DFT results

OH-terminated amorphous SiO2 (4.1 OH nm⁻²), reaction O-H* + MoCl5 → O-MoCl4* + HCl at a full inhibitor layer of butyl(dimethylamino)dimethylsilane (bound by SiMe2(nBu)(NMe2) + H* → SiC6H15* + C2H7N; 2.1 per nm²), 1.45 nm² periodic slab, gas held at 10 Pa by transition-state theory on r2SCAN+rVV10 (remark: not checked against measurements; from a constrained structure, not a true saddle; one patch of a glass that a learned potential made; the slab has a lower form; with estimated vibrations) => log10(r_net / s⁻¹) per site at 250 °C, competing reactions neglected -5.6, log10(r_net / s⁻¹) per site at 400 °C, competing reactions neglected -4.5, log10(r_net / s⁻¹) per site at 550 °C, competing reactions neglected -3.7
amorphous Si3N4, surface groups: 4.3 NH2/nm² + 4.3 NH/nm², reaction [C4H11O3Si]* + Ru(tmm)(CO)3 → [C4H11O3Si]Ru(tmm)(CO)2* + CO (Ru(tmm)(CO)3 = tricarbonyl(trimethylenemethane)ruthenium) at a full inhibitor layer of butyltrihydroxysilane (bound by Si(nBu)(OH)3 + NH2* → SiC4H11O3* + NH3; 3.4 per nm²), less one molecule per cell,, 1.16 nm² periodic slab, gas held at 10 Pa by transition-state theory on ωB97M-V//r2SCAN+rVV10 (remark: not checked against measurements; its edge-sharing tetrahedra may be unusually reactive; one patch of a glass that a learned potential made; the reference layer relaxed to a lower form; the slab has a lower form; with estimated vibrations) => log10(r_net / s⁻¹) per site at 150 °C, competing reactions neglected -12.7, log10(r_net / s⁻¹) per site at 250 °C, competing reactions neglected -10.3, log10(r_net / s⁻¹) per site at 350 °C, competing reactions neglected -8.7